{"compound": "Rb3TiCl6", "space_group": "R-3", "method": "DFT-r2SCAN", "volume [Å^3/atom]": 32.0}
{"compound": "InHBr", "space_group": "C2/m", "method": "DFT-PBEsol", "volume [Å^3/atom]": 28.8}
{"compound": "GaAlAsSb", "space_group": "R3m", "method": "PET-MAD-S 1.6 (machine-learned potential)", "volume [Å^3/atom]": 26.0}
{"compound": "La5PtZn4", "space_group": "P4/mmm", "method": "DFT-r2SCAN", "volume [Å^3/atom]": 26.1}